With HISS, we obtain for a near-interface V_As in a pseudomorphic Al0.25Ga0.75As/GaAs(001) heterostructure (5.0 Å into the Al0.25Ga0.75As from interface 1, at a site bonded to 1 Al + 3 Ga) (remark: one site in one model; a metastable level in HSE06; the same calculation in HSE06 missed its lab check) a transition level above valence band of GaAs (+3/+2) of 0.21 eV.
With TASK, we obtain for a regular As-As bond near the interface of Al2O3 on As-terminated GaAs(001) (1.0 Å into the GaAs from interface 1, the upper As-terminated (001) face of GaAs against Al2O3, at a site bonded to 1 As + 2 Ga) (remark: one site in one model; the same calculation in HSE06 missed its lab check) a transition level above valence band of GaAs (0/-1) of 1.45 eV.
With HISS, we obtain for an As vacancy near the HfO2/Ga-terminated GaAs(001) interface (7.6 Å into the GaAs from interface 1, the upper cation-terminated (001) face of GaAs against HfO2, at a site bonded to 4 Ga) (remark: one site in one model; the same calculation in HSE06 missed its lab check) a transition level above valence band of GaAs (+3/+1) of 0.01 eV and a transition level above valence band of GaAs (+1/-1) of 0.90 eV.